Simulation summary

With DFT-HSE06, we obtain for V_B[0] (site 2 of 2) in rhombohedral Al3B2As5 (R3m, rhombohedral) (70-atom cell, from the pure elements) (remark: doubtful: it includes the strain energy of another functional's geometry) an E_form of 1.6 eV.
Calculations on orthorhombic Ti2Sn (Cmcm, orthorhombic) with DFT-r2SCAN yield an E_form of -0.3 eV per atom.
With DFT-HSE06, we obtain for hexagonal TaWCo4 (10-10) (P6_3mc, hexagonal) (12.1 Å film) a computed E_g of 0.0 eV.
With DFT-r2SCAN, we obtain for Hf2MnIr (P4/mmm) a lattice constant a of 3.198 Å and a c-axis lattice parameter of 6.405 Å.
With DFT-HSE06, we obtain for cubic ScHfIrPd (110) (F-43m, cubic) (6.9 Å film) (remark: doubtful: it includes the strain energy of another functional's geometry) a specific surface energy of 1.6 J m-2.
With DFT-HSE06, we obtain for Si_Sn[0] in tetragonal SnSi9 (I-4, tetragonal) (40-atom cell, Sn-rich) (remark: doubtful: it includes the strain energy of another functional's geometry) an E_form of -0.3 eV.
Calculations on rhombohedral Y4Ag2ZnAl (10-10) (R-3m, rhombohedral) (4.4 Å film) with r²SCAN+SOC yield a density of states within about 0.2 eV of the Fermi energy of 1.002 states/eV per atom.
With r²SCAN+SOC, we obtain for tetragonal Ti2TaNbC4 (110) (P4mm, tetragonal) (11.0 Å film) a vacuum work function of 3.7 eV.
Calculations on the (10-10) surface of La3IrNi2Zn3 (P-62m) (6.2 Å film) with DFT-HSE06 yield a vacuum work function of 2.7 eV.
Calculations on Re_Mg in orthorhombic Mg2C3 (magnesium sesquicarbide) (Pnnm, orthorhombic) (4.17% Re) with DFT-r2SCAN yield a total magnetic moment per cell of 1 μ_B.
With DFT-PBEsol, we obtain for S substituting for Te (site 1 of 2) in Sc5BiTe4 (C2/m) (1 in 12) a density of states within about 0.4 eV of the Fermi energy of 0.578 states/eV per atom.
Calculations on Hf_Ti (site 1 of 2) in monoclinic Ti3V2CrC6 (C2/m, monoclinic) (1 in 6) with PBEsol+DMFT yield a largest paramagnetic-state d-shell local moment at long times of 0.551 μ_B and a largest instantaneous d-shell moment m_inst of 1.969 μ_B.
With EAM (force field), we obtain for the (100) surface of AgCu9 (C2/m) (16.2 Å film) a specific surface energy of 1.5 J m-2.
With rev-vdW-DF2, we obtain for a Br substitutional on As (6-fold site) in WAs2 (tungsten diarsenide) (C2/m) (4.17% Br doping) a density of states within about 0.4 eV of the Fermi energy of 0.473 states/eV per atom.
Calculations on rhombohedral Ti4C3O (R-3m, rhombohedral) with mBEEF yield a density of states within about 0.4 eV of the Fermi energy of 0.401 states/eV per atom.
With vdW-DF2, we obtain for MgSc5Pt4 (P4/mmm) a density of states within about 0.4 eV of the Fermi energy of 0.812 states/eV per atom.